{"formula": "Ba2Cu3O4Br2", "sg": "I4/mmm", "case": "compare: mixture", "xc": "PBE against the same mixture", "formation energy from competing phases (GGA-PBE) [meV atom⁻¹]": -6}
{"formula": "Zn₂Rh₄KP₂", "sg": "P4/mmm", "case": "compare: mixture", "xc": "PBE against the same mixture", "formation energy from competing phases (GGA-PBE) [meV atom⁻¹]": 36}